Computed values

1. D019 Co3Pt in P6_3/mmc: PBEsol+DMFT at 600 K with a fixed double counting, paramagnetic energy gap from paramagnetic DMFT 0.0 eV, DMFT quasiparticle mass enhancement m*/mb 2.32, DMFT Sommerfeld coefficient Cel/T per formula unit 75.3 mJ/(mol K²), largest unscreened (instantaneous) local moment along one axis within DMFT 1.69 Bohr magnetons, largest dynamically screened local magnetic moment along a single axis in the paramagnetic phase (DMFT) 0.95 Bohr magnetons
2. V2Te3 in R-3c: r2SCAN+DMFT at 600 K with a fixed double counting, paramagnetic energy gap from paramagnetic DMFT 0.0 eV, largest unscreened (instantaneous) local moment along one axis within DMFT 2.57 Bohr magnetons, largest dynamically screened local magnetic moment along a single axis in the paramagnetic phase (DMFT) 2.07 Bohr magnetons